When the gas-phase reaction Cr(CO)5(NCMe) → Cr(CO)5 + MeCN (NCMe: acetonitrile) is calculated with a collision-limit estimate on r2SCAN-D4//PBE0-D3(BJ) (remark: not checked against measurements), the upper limit of log10 k∞ (k∞ in s⁻¹) at 200 °C is 3.6, the upper limit of log10 k∞ (k∞ in s⁻¹) at 300 °C is 6.2 and the upper limit of log10 k∞ (k∞ in s⁻¹) at 400 °C is 8.0.
When the reaction NbH2Cp2* → NbH2(Cp)* + (Cp)* on Si-terminated NbSi2(10-12) is calculated with harmonic transition-state theory on r2SCAN+rVV10//rev-vdW-DF2 (remark: the same calculation in rev-vdW-DF2 missed its lab check on barriers; the surface itself rearranges; a much lower path may exist; the saddle is mainly another motion than the bond's breaking), the log₁₀(k_−1/s⁻¹), reverse step, per site with θ = 1 for each reacting adsorbate, T = 300 °C is -12.5.
We ran DD-r2SCAN on tungsten incorporated on the gallium sublattice in gallium phosphide (GaP) (most stable configuration of each charge state) (remark: not checked against measurements) and found that its transition level ε(0/+) measured from the VBM is 1.11 eV, its pressure coefficient of the (+1/0) charge transition level with respect to the valence band edge is -14 meV/GPa and its shift per unit pressure of the (+1/0) trap depth measured from the conduction band edge, EC − ET is -4 meV/GPa.
When the MoOF2 + F channel of gas-phase MoOF3 dissociation is calculated with ωB97M-V//ωB97X-D3(BJ) (remark: not checked against measurements), the D_0 is 4.61 eV.
When an In atom (bonded to 6 O; 3.36 Å from the defect) at an O vacancy (charge +2; the missing O was bonded to 3 In and 1 Ga; nearest metals In at 2.3 Å, In at 2.3 Å, Ga at 2.5 Å, In at 2.6 Å and In at 3.4 Å) in amorphous In-Ga-Zn oxide (In:Ga:Zn = 5:1:3) is calculated with r²SCAN (remark: not checked against measurements; a learned potential made the glass; without the cell's charged background, about 0.2 eV higher per unit of positive charge; with the core hole its sign may differ), the In 1s binding energy shift without final-state effects, relative to the In average in the defect-free film is 0.07 eV and the initial-state contribution to the In 1s binding energy shift, referenced to the same atom with no defect present is 0.00 eV.
We ran HSE06 on r2SCAN geometries on an O atom (bonded to 4 In; to 3 In without the defect; 3.45 Å from the defect) at interstitial H (charge -1; as a hydroxyl; nearest metals In at 2.6 Å, In at 2.7 Å, In at 2.7 Å, In at 2.8 Å and In at 2.9 Å) in amorphous In-Ga-Zn oxide (In:Ga:Zn = 10:1:1) (remark: such values missed their lab check; a learned potential made the glass; it may ionize in a larger cell; metals trap two of the electrons, and in HSE06 such forms are almost never as stable as charge +1) and found that its ¹⁷O quadrupole coupling constant (C_Q) is -2.38 MHz.
We ran ωB97M-V//r2SCAN+rVV10 on the ligand transfer F* + CCl4 → Cl* + CFCl3, which hands Cl to a top Ga atom (originally bonded to 3 F and 2 O) on fluorinated β-Ga2O3(010) with 11.6 F/nm² (simulation cell with a 1.37 nm² cross-section parallel to the surface) (remark: not checked against measurements; the surface is metastable, as it has a lower form) and found that its E_ads before reaction (negative = bound) is -0.61 eV and its E(adsorbed products) − E(separated reactants) is -0.55 eV.
When an In atom (bonded to 5 O; 2.88 Å from the defect) at interstitial H (charge +1; as a hydroxyl; nearest metals In at 2.6 Å, In at 2.6 Å, In at 2.9 Å, In at 3.2 Å and Ga at 3.4 Å) in a-In-Ga-O (cation ratio In:Ga = 2:1) is calculated with r²SCAN (remark: not checked against measurements; a learned potential made the glass; without the cell's charged background, about 0.2 eV higher per unit of positive charge; with the core hole its sign may differ), the In 1s binding energy shift without final-state effects, relative to the In average in the defect-free film is 0.68 eV and the initial-state contribution to the In 1s binding energy shift, referenced to the same atom with no defect present is 0.23 eV.
When dissociation of adsorbed CO into C and O adatoms on the Al-terminated RuAl(100) surface is calculated with harmonic transition-state theory on r2SCAN+rVV10//rev-vdW-DF2 (remark: the same calculation in rev-vdW-DF2 missed its lab check on barriers), the log₁₀ of the forward rate constant kf (s⁻¹) at 200 °C is 2.5, the log₁₀ of the forward rate constant kf (s⁻¹) at 300 °C is 4.0, the log₁₀ of the forward rate constant kf (s⁻¹) at 400 °C is 5.1, the log₁₀(k_−1/s⁻¹), reverse step, per site with θ = 1 for each reacting adsorbate, T = 300 °C is 2.5 and the log10 of the reaction probability per incident gas molecule at 300 °C is -4.2.
We ran r2SCAN+rVV10 on the reaction toluidine → C7H8N* + H* (by N-H scission; toluidine = p-toluidine) on clean tungsten (110) surface (cell footprint 1.13 nm²) (remark: this method missed its lab check on barriers) and found that its activation barrier relative to the adsorbed state is 0.89 eV and its ETS relative to the separated reactants is -2.91 eV.
When Mo substituting for Si at the metastable form of the coincidence interface of tetragonal MoSi2(110) with O-terminated α-quartz SiO2(0001) (one antisite atom per 1.59 nm², 9:7 coincidence of surface cells, 19° rotation, SiO2 strained by 4.4% and 4%) is calculated with r²SCAN (remark: this method missed its lab check; an idealized interface, with no sites tried inside the SiO2; the partner has distorted; the clean interface may be only metastable; the host has moments that may be an artifact; the conductor would break within itself first; the fracture surfaces are metastable; the bare oxygen-rich face may have a lower form), the negative of the Rice–Wang embrittling potency for an antisite atom on the MoSi2 fracture surface is -0.06 eV and the ΔW_sep/A, antisite atom on the MoSi2 fracture surface is -0.01 J m⁻².
We ran optB88-vdW//rev-vdW-DF2 on the reaction Cu(acac)2* → Cu(acac)* + acac* on Al-terminated θ-CuAl2(001) precovered with 1.6 CH3CH(CH2)CH3 per nm² (1.83 nm² cell, acac: acetylacetonate) (remark: the same calculation in rev-vdW-DF2 missed its lab check on clean surfaces' barriers; a bond is so stretched that an adsorbate may be little more than its pieces; the layer rearranges into a lower form than its reference; a pose with a barely broken bond is lower; an adsorbed state may be short-lived; it may split as it lands; the surface itself rearranges; counts from the reactant's rearranged layer; no saddle, as the path falls straight to the products; the top lies below the separated reactants or products) and found that its E_max(proposed path) − E(adsorbed reactant) is -0.05 eV.
When wurtzite GaN with Ca on 8.33% of the cation sites and Hf on 8.33% of the cation sites ((0001) film at +2% biaxial strain, one quasi-random Ga40Ca4Hf4N48 cell, single domain) is calculated with PBEsol (remark: not checked against measurements), the stiffness coefficient C11 is 259 GPa, the stiffness coefficient C12 is 105 GPa, the stiffness coefficient C13 is 96 GPa, the stiffness coefficient C33 is 249 GPa and the stiffness coefficient C44 is 81 GPa.
We ran ωB97M-V//r2SCAN+rVV10 with a CCSD(T) cluster correction on the reaction Si-H* + SiH3(NSi2H6) → Si-SiH3* + disilazane on Si(100)-(2×1):H with one H per dimer atom (cell footprint 1.18 nm²) (remark: not checked against measurements) and found that its ΔE_rxn (separated reactants → adsorbed products) is -0.07 eV, its overall reaction energy, separated reactants to separated products is 0.28 eV and its reaction energy for desorption of the gaseous product is 0.35 eV.
When the reaction Ga(NMe2)2* + F* + HNMe2(g) → Ga(NMe2)3* + HF(g) at a top Ga atom (originally bonded to 5 F) on fivefold site of GaF3(01-12) (simulation cell with a 2.01 nm² cross-section parallel to the surface) is calculated with ωB97M-V//r2SCAN+rVV10 (remark: not checked against measurements; a state may be metastable), the reaction energy of the ligand's uptake is 0.17 eV.
When the reaction Si(SiH3)2F-SiH3 + H2O (Si-Si cleavage, aqueous, Si cluster model) (associative mechanism, in pure water, 3 extra water molecules treated explicitly) is calculated with r2SCAN-D4/SMD//B3LYP-D4 (remark: this method missed its lab check), the ΔG(separated reactants → reactant complex) at 25 °C is 17.7 kJ/mol, the Gibbs energy of the addition intermediate at 25 °C measured from the isolated reactants is 65.5 kJ/mol, the TS2 free energy relative to the sum of the isolated reactants (Si-Si breaking, transfer of 2 H, T = 25 °C) is 97.1 kJ/mol and the Gibbs free energy of the product complex relative to the separated reactants at 25 °C is -67.0 kJ/mol.